Calculated properties

Q: What does HSE06 ΔSCF on r2SCAN+rVV10 geometries give for a Cl atom (in AlCl2; bonded to Al; accepting an H bond from O; one of 2 alike) of the adsorbed product of the step O-H* + AlCl3 → O-AlCl2* + HCl on hydroxylated (0001) surface of α-Al2O3 with a bridging OH density of 15.3 nm⁻² (coverage 0.73 per nm²) (remark: its lab check passed, but had no case like this; the product may have lower forms)?
A: The core-level Cl 2p3/2 binding energy (from the vacuum level of the adsorbate-free surface, calibrated to one measured line) is 202.32 eV.

Q: What does PBE0-D3(BJ)//ωB97X-D3(BJ) give for the polar dissociation of an isolated Fe(CO)2(NO) molecule to Fe(CO)(NO)⁻ and CO⁺ by electron impact (remark: not checked against measurements)?
A: The thermochemical threshold energy at 0 K is 14.10 eV.

Task: estimate the rev-vdW-DF2//r2SCAN+rVV10 result for the reaction Al* + 3 F* + 3 CH4(g) → Al(CH3)3(g) + 3 HF(g) at the added Al atom (originally bonded to 5 F) on alpha-AlF3 (01-12) slab with one surplus AlF3 formula unit on the surface (1.92 nm² cell) (remark: r2SCAN+rVV10 missed its lab check on which materials etch).
Answer: overall reaction energy per atom removed 8.58 eV

Q: What does HSE06 give for Pca2₁ ZrO2 with 9.38% Ni on cation sites, compensated by vacancies on 4.69% of O sites (stress-free, one quasi-random Zr29Ni3O61 cell, single domain, axis 1 the long one and 3 along the polarization as counted from fluorite) (remark: not checked against measurements)?
A: The piezoelectric constant d33 is -0.7 pm/V, the piezoelectric constant d31 is 0.3 pm/V, the piezoelectric constant d32 is -3.2 pm/V, the piezoelectric constant d15 is 1.9 pm/V, the piezoelectric constant d24 is 12.5 pm/V and the piezoelectric constant d33,f of a clamped film (along c) is -1.65 pm/V.

Task: estimate the HSE06 result for the carbon interstitial complexed with substitutional platinum in c-silicon (charge -1, spin 1/2, about Cs symmetry, nucleus: C with 3 Si at 1.81 to 1.87 Å, part of the defect and with the most spin).
Answer: principal ¹³C hyperfine value (smallest in size) 7.56 MHz, principal ¹³C hyperfine value (middle in size) 8.95 MHz, principal ¹³C hyperfine value (largest in size) 161 MHz and core-polarization part of the isotropic ¹³C hyperfine coupling -60.2 MHz

Task: estimate the r²SCAN result for a zinc-for-boron substitution in boron nitride (BN) (No. 216) (charge -1).
Answer: Bader charge of N (mean over 4 atoms 1.8 Å from the defect's centre) -2.16 e and Bader charge of B (mean over 12 atoms 2.6 Å from the defect's centre) 2.23 e

Q: What does harmonic transition-state theory on r2SCAN+rVV10//rev-vdW-DF2 give for the reaction MoF6* → MoF5* + F* on Si-terminated tetragonal MoSi2(112) precovered with 9.7 F per nm² (1.24 nm² cell) (remark: the same calculation in rev-vdW-DF2 missed its lab check on clean surfaces' barriers; the surface itself rearranges; the layer rearranges into a higher form than its reference, and a lower one may exist; an adsorbed state may be short-lived; it may split as it lands; the barrier may be too high, as the path starts above the reactants' lowest state; may include a further rebuilding of the surface)?
A: The log10 of the backward rate constant in s⁻¹ (300 °C, per site at unit coverages) is 10.4.

Task: estimate the rev-vdW-DF2 result for cleavage of H from the cyclic adsorbate cyclo[C(CH(CH3)2)CH2CH2C(CH3)CHCH]*, leaving cyclo[C(CH(CH3)2)CHCH2C(CH3)CHCH]* and H*, on Ru(10-11).
Answer: C-H distance in the transition state (breaking bond) 1.38 Å, magnitude of the transition state's imaginary frequency (rigid slab) 338 cm-1, net Bader charge on the adsorbate in the transition state -0.33 e and zero-point correction to the forward barrier -0.06 eV

Q: What does LAK on r2SCAN geometries give for an O atom (bonded to 2 In and 1 Ga at 1.85 to 2.13 Å) in amorphous mixed oxide of indium, gallium and zinc in the atomic proportions 3:1:2 (defect-free, quenched sample 4) (remark: such values missed their lab check; a learned potential made the glass)?
A: The quadrupole coupling C_Q of ¹⁷O is 3.90 MHz.

Q: What does harmonic transition-state theory on RPBE//rev-vdW-DF2 give for the reaction SiH2N(C(CH3)(NCH3))(CH3)* → SiHN(C(CH3)(NCH3))(CH3)* + H* on Ni-terminated δ-Ni2Si(100) (axes b < a < c)?
A: The log10 of the forward rate constant in s⁻¹ (200 °C) is 9.0, the log10 of the forward rate constant in s⁻¹ (300 °C) is 9.8, the log10 of the forward rate constant in s⁻¹ (400 °C) is 10.4 and the log10 of the backward rate constant in s⁻¹ (300 °C, per site at unit coverages) is 6.9.

Q: What does r²SCAN give for an O atom (bonded to 1 Ga and 2 Zn; 2.87 Å from the defect) at an O vacancy (charge 0; the missing O was bonded to 1 Ga and 2 Zn; nearest metals Ga at 1.6 Å, Zn at 1.7 Å, Zn at 2.4 Å, Zn at 2.8 Å and Zn at 2.8 Å) in amorphous GaZnO_x (Ga/Zn = 1/5) (remark: such values missed their lab check; a learned potential made the glass; the sign means little, as η is near 1)?
A: The quadrupole coupling C_Q of ¹⁷O is -3.48 MHz and the field-gradient asymmetry η is 0.96.

Task: estimate the ωB97M-V/C-PCM//B3LYP-D4 result for the H2PO4⁻-assisted Si–O hydrolysis step in the aqueous etching of SiO2 (modeled by the SiF3-OSi(OH)3 cluster) (3 further explicit waters, etchant at 1 mol/L, associative path) (remark: this method missed its lab check; the vibrations don't confirm a saddle).
Answer: Gibbs energy of the first transition state relative to the separated reactants (Si-O forms, 25 °C) 5.0 kJ/mol